Simulation summary

pristine (111) facet of Ni, ordered monolayer of the carboxylic acid C7HF5O2 (R-COOH → RCOO* + ½ H2, R = pentafluorophenyl) | rev-vdW-DF2 (remark: this kind of calculation missed its lab check) | energetically most favorable coverage on a per-molecule basis (out of 2.75, 3.21 and 3.85) 3.85 molecules/nm²
amorphous oxide with a metal composition of In:Ga:Zn = 1:3:6, O atom (neighbours Zn at 2.03 Å (which has 4 O), In at 2.08 Å (5 O), Zn at 2.09 Å (5 O), In at 2.20 Å (6 O)), defect-free, quenched sample 5, 1 eV broadening, energy scale calibrated to ZnO's measured peak | LAK with a full core hole on r2SCAN geometries (remark: such values missed their lab check; a learned potential made the glass) | O K-edge XANES onset energy at σ = 0.25 Mb 531.47 eV | center of gravity of the O K-edge absorption from 528 to 548 eV 538.30 eV | X-ray absorption peak energy E_p (O K edge, 1st of 2 peaks) 533.9 eV | photon energy of O K-edge absorption peak 2 of 2 538.6 eV
gaseous ZrCl(NH2)3, name: triamidochlorozirconium | binary-encounter-Bethe (BEB) theory on G0W0 levels//ωB97X-D3(BJ) (remark: not checked against measurements) | peak electron-impact total ionization cross section (TICS) 17.1 Å² | E(σ_max) for electron-impact ionization 72 eV
gaseous Ga(acac)2, name: bis(acetylacetonato)gallium | G0W0@ωB97X-D3(BJ)//ωB97X-D3(BJ) (remark: not checked against measurements) | binding energy of occupied level 7 counted down from the HOMO, degenerate levels counted once 11.1 eV | binding energy of occupied level 8 counted down from the HOMO, degenerate levels counted once 11.3 eV | binding energy of occupied level 9 counted down from the HOMO, degenerate levels counted once 11.4 eV | binding energy of occupied level 10 counted down from the HOMO, degenerate levels counted once 11.8 eV | binding energy of occupied level 11 counted down from the HOMO, degenerate levels counted once 11.9 eV | binding energy of occupied level 12 counted down from the HOMO, degenerate levels counted once 12.4 eV